First-principles data

Task: estimate the r2SCAN ΔSCF result for an O atom (neighbours Zn at 1.98 Å (which has 4 O), In at 2.06 Å (5 O), In at 2.07 Å (5 O), In at 2.48 Å (6 O); 2.63 Å from the defect) at an O vacancy holding one H (charge +1; as H on metal; the missing O was bonded to 3 In and 1 Ga; nearest metals Ga at 1.9 Å, In at 2.2 Å, In at 2.4 Å, In at 2.6 Å and Zn at 3.3 Å) in a-InGaZnO4 at a low density of 5.53 g/cm³ (remark: not checked against measurements; a learned potential made the glass; includes a lasting rearrangement of the glass; without the cell's charged background, about 0.2 eV higher per unit of positive charge).
Answer: core-level O 1s binding-energy shift (relative to its element's mean in the defect-free film) -0.06 eV

Task: estimate the r2SCAN ΔSCF on r2SCAN+rVV10 geometries result for an O atom (bonded to Ru, and to 3 W of the surface; one of 3 alike) of intact adsorbed RuO4 on uncovered (110) face of tungsten (areal coverage of 0.88 per square nanometer) (remark: not checked against measurements; partly dissociated, with a bond stretched by over 18%; at best metastable, as a reacted form is lower).
Answer: core-level O 1s binding-energy shift (relative to O bonded to Ru in gaseous RuO4, after adding the adsorbate-free surface's work function) -3.26 eV, initial-state part of the O 1s shift (relative to O bonded to Ru in gaseous RuO4, after adding the adsorbate-free surface's work function) -0.43 eV and final-state (screening) part of the O 1s shift (relative to O bonded to Ru in gaseous RuO4, after adding the adsorbate-free surface's work function) -2.83 eV

Q: What does HSE06 ΔSCF on r2SCAN geometries give for Be on Hf's site in monoclinic HfO2 [P21/c] (charge -2, atom: O with 1 Be at 1.53 Å and 2 Hf at 2.05 to 2.11 Å, 1.5 Å from the defect) (remark: such values missed their lab check)?
A: The core-level O 1s binding-energy shift (relative to the same site in the perfect crystal) is -0.27 eV and the core-level O 1s binding-energy shift (relative to the mean over O's sites in the perfect crystal) is -0.53 eV.

Q: What does HSE06 ΔSCF on r2SCAN geometries give for Ge on Si's site next to Sn on Si's site in α-quartz SiO2 [P3221] (charge 0, atom: O with 1 Ge at 1.74 Å and 1 Sn at 1.92 Å, 1.7 Å from the defect) (remark: such values missed their lab check)?
A: The core-level O 1s binding-energy shift (relative to the perfect crystal) is -0.59 eV.